Calculated properties

(10-10)-oriented Hf2Se surface (P63/mmc, no. 194), 11.8 Å slab; PBEsol; DOS near E_F (about ±0.2 eV): 0.788 states/eV per atom
La6AlSb2 (P-62m), (10-10) surface, 7.3 Å film; HSE12; DOS near E_F (about ±0.2 eV): 1.315 states/eV per atom
(11-20)-oriented Ta2CN surface (P-6m2, no. 187), 6.0 Å slab; BEEF-vdW; DOS near E_F (about ±0.2 eV): 0.594 states/eV per atom
(110)-oriented NbZr2Hf2N5 surface (I4mm, no. 107), 9.0 Å slab; r2SCAN; DOS near E_F (about ±0.2 eV): 0.247 states/eV per atom